First-principles data

LDA gives Co2HfSi2 (I4/mmm) a density of states within about 0.4 eV of the Fermi energy of 0.554 states/eV per atom.
PET-MAD-S 1.6 (machine-learned potential) predicts that the (0001) surface of Pt2Si3 (P63/mmc) (12.1 Å film) has a surface energy per unit area of 1.16 J/m².